First-principles data

diffusion of the Si self-interstitial along the coincidence interface of tetragonal MoSi2(110) with Ti-terminated TiN(111), matched at 4:9 surface cells, rotated by 0.1°, TiN strained by 0.9% and 0.6%
functional: GGA-PBEsol
remark: the same calculation in r2SCAN missed its lab check; an idealized interface; may depend on the cell's width
migration barrier in the easiest direction minus the bulk's, plus the segregation energy: -1.07 eV